First-principles data

HSE06 + SOC run on GaAs/In0.125Ga0.875As0.8125Sb0.1875 heterojunction on GaAs(001) finished: conduction band offset ΔE_c (positive if lower in the first layer) = -0.0886 eV, valence band offset ΔE_v (positive if lower in the second layer) = -0.337 eV, theoretical bandgap of the first layer = 1.30 eV, theoretical bandgap of the second layer = 0.878 eV
HSE06 + SOC run on InP/In0.875Ga0.125As0.3125P0.6875 heterojunction on InP(110) finished: conduction band offset ΔE_c (positive if lower in the first layer) = -0.132 eV, valence band offset ΔE_v (positive if lower in the second layer) = -0.184 eV, theoretical bandgap of the first layer = 1.38 eV, theoretical bandgap of the second layer = 1.07 eV
HSE06 + SOC run on CdS/HgxCd1−xS (x = 0.625) heterojunction on InP(001) finished: conduction band offset ΔE_c (positive if lower in the first layer) = -0.733 eV, valence band offset ΔE_v (positive if lower in the second layer) = -0.432 eV, theoretical bandgap of the first layer = 2.09 eV, theoretical bandgap of the second layer = 0.926 eV
HSE06 + SOC run on InAs/In0.75Al0.25As0.5P0.5 on In0.75Al0.25As(001) finished: conduction band offset ΔE_c (positive if lower in the first layer) = 0.561 eV, valence band offset ΔE_v (positive if lower in the second layer) = 0.334 eV, theoretical bandgap of the first layer = 0.316 eV, theoretical bandgap of the second layer = 1.21 eV
HSE06 + SOC run on ZnO/CdxZn1−xO (x = 0.0625) heterojunction on ZnO(10−10) finished: conduction band offset ΔE_c (positive if lower in the first layer) = -0.136 eV, theoretical bandgap of the first layer = 2.47 eV, theoretical bandgap of the second layer = 2.30 eV
HSE06 + SOC run on InxGa1−xSb (x = 0.1875)/Al0.9375Ga0.0625As0.4375Sb0.5625 heterojunction on GaSb(001) finished: conduction band offset ΔE_c (positive if lower in the first layer) = 0.239 eV, valence band offset ΔE_v (positive if lower in the second layer) = 0.625 eV, theoretical bandgap of the first layer = 0.425 eV, theoretical bandgap of the second layer = 1.29 eV
HSE06 + SOC run on In0.1875Al0.125Ga0.6875As/Al0.0625Ga0.9375As0.8125P0.1875 heterojunction on GaAs(001) finished: conduction band offset ΔE_c (positive if lower in the first layer) = 0.189 eV, valence band offset ΔE_v (positive if lower in the second layer) = 0.106 eV, theoretical bandgap of the first layer = 1.23 eV, theoretical bandgap of the second layer = 1.52 eV
HSE06 + SOC run on Ge/Si0.25Ge0.75 on Ge(001) finished: conduction band offset ΔE_c (positive if lower in the first layer) = -0.0783 eV, valence band offset ΔE_v (positive if lower in the second layer) = 0.150 eV, theoretical bandgap of the first layer = 0.716 eV, theoretical bandgap of the second layer = 0.788 eV